Computed values

Within r2SCAN on HSE06 geometries, Al on Si's site next to C on N's site in β-Si3N4 (P63/m) (charge +1, spin 1/2, on the N site with 3 Si at a mean 1.73 Å, about C1 symmetry, nucleus: N with 3 Si at 1.73 to 1.74 Å, 2.79 Å from the atom with the most spin) is found to have a ¹⁴N NQCC of -1.96 MHz and a Voronoi spin population of the atom of 0.069 electrons.